Simulation summary

When one additional O atom incorporated in an amorphous W₃₆Si₁₄N₅₀ matrix (in one cell, at the highest saddle of the easiest endless path, with nearby atoms Si 1.64, Si 1.66, N 2.16 Å away, without zero-point energy) is calculated with PBEsol on rescaled r2SCAN geometries (remark: not checked against measurements; for H in metallic glasses such barriers are mostly above the measured ones; a learned potential made the glass), the Ea per atom for permeation from triplet O₂(g) is -0.39 eV and the activation energy for diffusion is 3.28 eV. We ran RPBE on rescaled r2SCAN geometries on an extra F atom in amorphous Ta4N5 (mean over cells, without zero-point energy) (remark: not checked against measurements; an unconverged hop may be higher; for H in metallic glasses such barriers are mostly above the measured ones; a learned potential made the glass) and found that its Ea,perm (per atom, vs. F₂ gas) is -0.83 eV. When one additional F atom incorporated in an amorphous Ta₃₆Si₁₄N₅₀ matrix (in one cell, at the highest saddle of the easiest endless path, with nearby atoms Ta 2.05, Si 2.09, Ta 2.09, N 2.27, N 2.31, Ta 2.55 Å away, without zero-point energy) is calculated with RPBE on rescaled r2SCAN geometries (remark: not checked against measurements; for H in metallic glasses such barriers are mostly above the measured ones; a learned potential made the glass), the Ea,perm (per atom, vs. F₂ gas) is -0.66 eV and the activation energy for diffusion is 2.69 eV. When one additional O atom incorporated in an amorphous Ru₇₂B₂₈ matrix (in one cell, at the highest saddle of the easiest endless path, with nearby atoms B 1.41, Ru 2.00, Ru 2.13, Ru 2.33, Ru 2.45 Å away, without zero-point energy) is calculated with r2SCAN (remark: not checked against measurements; for H in metallic glasses such barriers are mostly above the measured ones; a learned potential made the glass), the Ea per atom for permeation from triplet O₂(g) is 1.00 eV and the activation energy for diffusion is 1.66 eV. We ran r2SCAN on one additional C atom incorporated in an amorphous TiSi matrix (in one cell, at the highest saddle of the easiest endless path, with nearby atoms Si 1.87, Si 1.93, Ti 2.01, Ti 2.05, Ti 2.39 Å away, without zero-point energy) (remark: not checked against measurements; for H in metallic glasses such barriers are mostly above the measured ones; a learned potential made the glass) and found that its activation energy of permeation (per atom, from diamond) is 1.40 eV and its activation energy for diffusion is 2.32 eV. When one additional H atom incorporated in an amorphous Ti₃₅Al₁₅N₅₀ matrix (in one cell, at the highest saddle of the easiest endless path, with nearby atoms N 1.28, Ti 1.88, Ti 1.92, Ti 2.02 Å away, without zero-point energy) is calculated with PBEsol on rescaled r2SCAN geometries (remark: not checked against measurements; for H in metallic glasses such barriers are mostly above the measured ones; a learned potential made the glass), the Ea,perm (per atom, vs. H₂ gas) is 1.20 eV and the activation energy for diffusion is 1.84 eV. When one additional C atom incorporated in an amorphous Ti₄₂Si₈N₅₀ matrix (in one cell, at the highest saddle of the easiest endless path, with nearby atoms N 1.86, Ti 1.98, Ti 2.00, Ti 2.10, Ti 2.50 Å away, without zero-point energy) is calculated with RPBE on rescaled r2SCAN geometries (remark: not checked against measurements; the glass itself settled at a saddle, which makes this unsure; for H in metallic glasses such barriers are mostly above the measured ones; a learned potential made the glass), the activation energy of permeation (per atom, from diamond) is 3.19 eV and the activation energy for diffusion is 3.20 eV. When an extra F atom in amorphous Ti42Si8N50 (mean over cells, without zero-point energy) is calculated with r2SCAN (remark: not checked against measurements; for H in metallic glasses such barriers are mostly above the measured ones; a learned potential made the glass), the Ea,perm (per atom, vs. F₂ gas) is -2.05 eV. When one additional O atom incorporated in an amorphous Ru₃₇Ta₃₇N₂₆ matrix (in one cell, at the highest saddle of the easiest endless path, with nearby atoms Ta 1.97, Ta 1.97, Ru 2.18 Å away, without zero-point energy) is calculated with PBEsol on rescaled r2SCAN geometries (remark: not checked against measurements; an unconverged hop may be higher; for H in metallic glasses such barriers are mostly above the measured ones; a learned potential made the glass), the Ea per atom for permeation from triplet O₂(g) is -0.97 eV and the activation energy for diffusion is 2.03 eV. When one additional F atom incorporated in an amorphous TaN matrix (in one cell, at the highest saddle of the easiest endless path, with nearby atoms Ta 2.07, N 2.21, N 2.22, N 2.22, Ta 2.22 Å away, without zero-point energy) is calculated with r2SCAN (remark: not checked against measurements; an unconverged hop may be higher; for H in metallic glasses such barriers are mostly above the measured ones; a learned potential made the glass), the Ea,perm (per atom, vs. F₂ gas) is -1.18 eV and the activation energy for diffusion is 2.94 eV. We ran r2SCAN on one additional N atom incorporated in an amorphous Ti₃₇Al₂₇C₃₆ matrix (in one cell, at the highest saddle of the easiest endless path, with nearby atoms Al 1.84, Ti 2.01, Al 2.08, Ti 2.47 Å away, without zero-point energy) (remark: not checked against measurements; for H in metallic glasses such barriers are mostly above the measured ones; a learned potential made the glass) and found that its Ea,perm (per atom, vs. N₂ gas) is -0.56 eV. When one additional O atom incorporated in an amorphous Ta₂N matrix (in one cell, at the highest saddle of the easiest endless path, with nearby atoms Ta 1.98, Ta 1.99, Ta 2.20 Å away, without zero-point energy) is calculated with PBEsol on rescaled r2SCAN geometries (remark: not checked against measurements; for H in metallic glasses such barriers are mostly above the measured ones; a learned potential made the glass), the Ea per atom for permeation from triplet O₂(g) is -2.25 eV. We ran PBEsol on rescaled r2SCAN geometries on one additional C atom incorporated in an amorphous Ta₄N₅ matrix (in one cell, at the highest saddle of the easiest endless path, with nearby atoms N 1.44, Ta 2.03, Ta 2.16, Ta 2.26, Ta 2.44 Å away, without zero-point energy) (remark: not checked against measurements; for H in metallic glasses such barriers are mostly above the measured ones; a learned potential made the glass) and found that its activation energy of permeation (per atom, from diamond) is 2.91 eV. When one additional Cl atom incorporated in an amorphous Ta₂N matrix (mean over cells, without zero-point energy) is calculated with RPBE on rescaled r2SCAN geometries (remark: not checked against measurements; a saddle's energy may be too low, if the glass itself settled; an unconverged hop may be higher; a cell of the glass isn't fully settled; for H in metallic glasses such barriers are mostly above the measured ones; a learned potential made the glass), the Ea,perm (per atom, vs. Cl₂ gas) is 3.09 eV. We ran PBEsol on rescaled r2SCAN geometries on one additional N atom incorporated in an amorphous Ta₃₆Si₁₄N₅₀ matrix (in one cell, at the highest saddle of the easiest endless path, with nearby atoms Si 2.03, Ta 2.09, Ta 2.09, Si 2.19, Si 2.20, Ta 2.51 Å away, without zero-point energy) (remark: not checked against measurements; exchange with the host's own atoms wasn't searched, and may be easier; for H in metallic glasses such barriers are mostly above the measured ones; a learned potential made the glass) and found that its Ea,perm (per atom, vs. N₂ gas) is 0.80 eV and its activation energy for diffusion is 2.37 eV. We ran r2SCAN on one additional O atom incorporated in an amorphous Ti₄₂Si₈N₅₀ matrix (mean over cells, without zero-point energy) (remark: not checked against measurements; a saddle's energy may be too low, if the glass itself settled; for H in metallic glasses such barriers are mostly above the measured ones; a learned potential made the glass) and found that its Ea per atom for permeation from triplet O₂(g) is -1.94 eV and its activation energy for diffusion is 2.81 eV.